First-principles data

monoclinic As2Se3 [P21/c, #14], Ru interstitial (Ru(i))
functional: DD-RSH-CAM
distance between Ru and its nearest neighbor Se in the +2 charge state: 2.50 Å
distance between Ru and its nearest neighbor Se in the +1 charge state: 2.50 Å
distance between Ru and its nearest neighbor Se in the 0 charge state: 2.34 Å
distance between Ru and its nearest neighbor As in the -2 charge state: 2.33 Å

2H-MoSe2, Ru interstitial (Ru(i))
functional: r2SCAN+rVV10
distance between Ru and its nearest neighbor Se in the +2 charge state: 2.49 Å

ZnSe (zinc selenide), Ru dopant on a Zn site (RuZn)
functional: HSE06
distance between Ru and its nearest neighbor Se in the +2 charge state: 2.36 Å
off-center displacement of Ru (charge state +2): 0.07 Å
distance between Ru and its nearest neighbor Se in the +1 charge state: 2.40 Å
off-center displacement of Ru (charge state +1): 0.09 Å
distance between Ru and its nearest neighbor Se in the 0 charge state: 2.42 Å
off-center displacement of Ru (charge state 0): 0.01 Å